Na4Mn3Si2O9 [Cm, monoclinic] was studied in r2SCAN+U, where its V/N equals 12.9 Å^3/atom.
MnBO3 [C2/c, monoclinic] was studied in r2SCAN+U, where its bulk modulus K equals 160 GPa.
Ba3Ag3Bi2Sb [P3m1] was studied in HSE06, where its E_form equals -0.83 eV atom⁻¹.
BaCu2TiSe4 [Pma2, orthorhombic] was studied in HSEsol, where its total magnetic moment per atom equals 0.00 μB/atom.
CuFeS2 (copper iron sulfide) [Fmm2, orthorhombic] was studied in r2SCAN, where its mass density equals 4.09 g/cm^3, its signed distance to the hull of all other phases (positive above) equals 78 meV/atom and its cohesive energy E_c equals 4.08 eV atom⁻¹. In the lab, CuFeS2 (I-42d) shows a density of 4.2 g/cm³.
Within r2SCAN, vysotskite (PdS) [P42/m] is found to have a mass density of 6.61 g/cm^3 and a cohesive energy E_c of 3.99 eV atom⁻¹. Experimentally, it has a density of 6.7 g/cm³ (tetragonal, 298 K) and a cohesive energy of 724 kJ/mol, or 3.75 eV per atom (heats of formation).
Within r2SCAN+U, K2VCl6 [I4/mmm, tetragonal] is found to have a mass density of 2.44 g/cm^3 and a signed distance to the hull of all other phases (positive above) of -51 meV/atom.
ZnSb2Te4 [Fd-3m, cubic] was studied in r2SCAN, where its total magnetic moment per atom equals 0.00 μB/atom.